DFT-PBEsol gives a two-dimensional (2D) nanosheet of BiTeCl (+0.8% uniaxial strain along a shortest lattice vector) an E(ε) − E(0) of 0.155 meV/atom and a uniaxial stress (tension positive) of 0.226 N/m.